When an O vacancy with 2 N in place of 2 O beside it near the interface of monoclinic HfO2(001) on amorphous SiO2 (defect depth 0.2 Å from interface 1, host m-HfO2) is calculated with r2SCAN (remark: one site in one model; a metastable level in HSE06; the defect moves or rebonds away from this site; includes a wider rearrangement of the stack; the same calculation in HSE06 missed its lab check), the +1/0 transition energy with respect to the valence-band top of monoclinic HfO2 is 1.71 eV, the 0/-1 transition energy with respect to the valence-band top of monoclinic HfO2 is 4.58 eV and the -1/-2 transition energy with respect to the valence-band top of monoclinic HfO2 is 3.42 eV.